Calculated properties

a free-standing (101) film of 4 cation layers cut from polar orthorhombic (Pca21) Hf0.5Zr0.5O2, polar axis c, Hf and Zr in alternate planes, 1×2 cell, with 1 × (O²⁻ added on the positive face and O²⁻ taken off on the negative face) per 74 Å² cell; r2SCAN+rVV10 (remark: not checked against measurements; it may have no barrier to the lower form; only metastable); polar displacement in the film's middle as a share of the bulk's (along the bulk's direction): 125 %; polar displacement of the cations relative to the anions in the film's middle (toward the positive face): 0.281 Å
freestanding ZrO2 membrane with (011) faces and 12 cation layers, derived from the polar oIII polymorph (Pca2_1), polar axis: c, adsorbates: none; r2SCAN+rVV10 (remark: not checked against measurements; it may have no barrier to the lower form; only metastable); polar displacement in the film's middle as a share of the bulk's (along the bulk's direction): 67 %; polar displacement of the cations relative to the anions in the film's middle (in-plane magnitude): 0.201 Å; polar displacement of the cations relative to the anions in the film's middle (toward the positive face): 0.074 Å